orthorhombic La-Ni-Au compound La₅Ni₂Au₂ (Cmce, orthorhombic)
functional: DFT (r2SCAN)
Fermi-level density of states g(E_F) in the presence of SOC: 0.99 per eV per atom

monoclinic InTe₅ (indium telluride) (Cm, monoclinic)
functional: r²SCAN+rVV10
Fermi-level density of states g(E_F) in the presence of SOC: 0.60 per eV per atom

monoclinic RbNiPaTe₄ (rubidium nickel protactinium telluride) (P2₁/m, monoclinic)
functional: r²SCAN+rVV10
Fermi-level density of states g(E_F) in the presence of SOC: 0.50 per eV per atom

orthorhombic La₂ZnSb (lanthanum zinc antimonide) (Amm2, orthorhombic)
functional: r²SCAN+rVV10
Fermi-level density of states g(E_F) in the presence of SOC: 0.74 per eV per atom